Computed values

Compound & Symmetry & Case & Functional & Result \\
\hline
monoclinic MgZnS$_{2}$ & Cm & - & r2SCAN+D4 & mean electronic relative permittivity 4.520; long-wavelength refractive index (mean over directions) 2.126 \\
monoclinic K$_{2}$HfCl$_{2}$I$_{4}$ & C2/m & ε_[001] = +2.4%, uniaxial & PBEsol & mean electronic relative permittivity 3.953; long-wavelength refractive index (mean over directions) 1.988 \\
triclinic BiSb$_{3}$Si$_{2}$O$_{10}$ & P1 & - & PBEsol & mean electronic relative permittivity 4.857; long-wavelength refractive index (mean over directions) 2.204 \\
H6O2ICl & R3m & - & PBEsol+D3(BJ) & mean electronic relative permittivity 2.938; long-wavelength refractive index (mean over directions) 1.714; birefringence (extraordinary less ordinary index) -0.118 \\